Formula & Space group & Theory & Remark & Result \\
\hline
NaKSb₂S₄ & No. 1 & DFT (r2SCAN) & - & ρ_calc 3.18 g/cm^3; cohesive energy (E_coh) 3.17 eV atom⁻¹ \\
Th3P2N2 & R-3m & DFT (r2SCAN) & - & calculated band gap 1.17 eV \\
CaPo₆Te₂ & No. 129 & DFT (r2SCAN) & - & mean atomic volume 36.1 Å³ per atom \\
Rb₂SeBr₂Cl₄ & No. 139 & r2SCAN+rVV10 & - & ρ_calc 3.54 g/cm^3; signed distance to the hull of all other phases (positive above) 4 meV atom⁻¹; cohesive energy (E_coh) 2.68 eV atom⁻¹ \\
Hf₂PdSe₆ & No. 12 & r2SCAN+rVV10 & - & current spin polarization P (majority minus minority) 0.0 %; rms electron velocity at the Fermi level 3.32 10⁵ m/s; minimum directional plasma frequency 0.47 eV; product of bulk resistivity and electron mean free path 35.1 10⁻¹⁶ Ω m²; ρ × λ (best axis) 17.5 10⁻¹⁶ Ω m²; ρ0λ along the worst transport axis 435.6 10⁻¹⁶ Ω m² \\
Sr₄SbBr₅ & No. 71 & r2SCAN+rVV10 & - & calculated Kane energy EP of the lowest direct interband transition 1.50 eV \\
Mg₂SrBaS₄ & No. 8 & r2SCAN, of the electrons alone, at long wavelengths & - & optical birefringence 0.015; RI 2.092 \\
GaLiSiTe₄ & No. 82 & r2SCAN+rVV10 & - & mean atomic volume 30.1 Å³ per atom \\
Lu₂Na₂B₂TeO₁₀ & No. 14 & r2SCAN with independent particles and HSE06's gap, at long wavelengths & - & long-wavelength birefringence in the independent-particle approximation 0.016; independent-particle refractive index in the long-wavelength limit 1.77 \\
Os₃ReSi₃P & No. 146 & DFT (r2SCAN) & - & mean atomic volume 13.7 Å³ per atom \\
Bi₂Ag₃LiNa₂ & No. 191 & r2SCAN+rVV10 & - & formation enthalpy -0.02 eV atom⁻¹ \\
TlCsCl₂ & No. 6 & DFT (r2SCAN) & - & DOS effective mass of electrons mde 1.276 m0; minimum directional electron effective mass 0.335 m0; maximum directional electron effective mass 6.655 m0; CB to CB+1 separation ΔE at the CBM k-point 1.68 eV; m*_DOS,h 0.801 m0; hole effective mass in the lightest direction 0.526 m0 \\
Pd₅Ca & No. 191 & DFT (r2SCAN) & - & electrical resistivity at 300 K 20.4 μΩ·cm \\
Pd₅Mg₃Lu₂ & No. 166 & DFT (r2SCAN) & - & magnetic moment 0.00 μ_B/atom \\
TlLi₂CsCl₄ & No. 115 & DFT (r2SCAN) & - & r2SCAN high-frequency relative permittivity 3.10 \\
CoNiSi4 & P4/mmm & linear response in PBEsol & - & total EPC strength 0.22 \\
CdCuAsSe₄ & No. 82 & r2SCAN+rVV10 & - & ρ_calc 5.54 g/cm^3; signed distance to the hull of all other phases (positive above) 66 meV atom⁻¹; cohesive energy (E_coh) 3.01 eV atom⁻¹ \\
Ag₂Ca₂SbAs & No. 156 & DFT (r2SCAN) & - & mean atomic volume 23.5 Å³ per atom \\
AlMo₃Zr₂ & No. 194 & DFT (r2SCAN) & - & formation enthalpy -0.27 eV atom⁻¹ \\
C15b InCu₄Yb & - & DFT (r2SCAN) & - & magnetic moment 0.00 μ_B/atom \\
Th₂CuAsN₂ & No. 194 & DFT (r2SCAN) & - & mean atomic volume 18.1 Å³ per atom \\
Pt₅PaSi & No. 123 & DFT (PBEsol) & - & mean atomic volume 16.6 Å³ per atom \\
Mg₂BaP₂ & No. 164 & r2SCAN with independent particles and HSE06's gap, where absorption reaches 1 per μm & by direct transitions alone, 0.71 eV above the indirect gap & photon energy at which the absorption coefficient reaches 1 μm⁻¹ 2.50 eV \\
NaGaGe & P4/nmm & DFT (r2SCAN) & - & ρ_calc 4.27 g/cm^3; cohesive energy (E_coh) 2.79 eV atom⁻¹; density of states at the Fermi energy 0.167 per eV per atom \\